First-principles data

Task: estimate the v2-sregTM result for the (100) facet of PtAl3 [Pnma, No. 62] (10.2 Å film) (remark: doubtful).
Answer: density of states N(E) averaged over approximately EF ± 0.2 eV 0.323 states/eV per atom

Task: estimate the MS1 result for the (001) facet of YScSi [I4/mmm, No. 139] (7.6 Å film).
Answer: density of states N(E) averaged over approximately EF ± 0.2 eV 1.398 states/eV per atom

Q: What does DFT (r2SCAN) give for the (001) facet of Mo2Ge3 [C2/m, No. 12] (8.0 Å film)?
A: The density of states N(E) averaged over approximately EF ± 0.2 eV is 0.771 states/eV per atom.

Q: What does DFT (PBEsol) give for a (100)-cut slab of Ir3Ni (about 8 Å thick, with Pt for the outermost Ir)?
A: The density of states N(E) averaged over approximately EF ± 0.2 eV is 1.275 states/eV per atom, the spin polarization ratio near the Fermi energy is 0.21 % and the maximum local spin moment is 0.292 Bohr magnetons.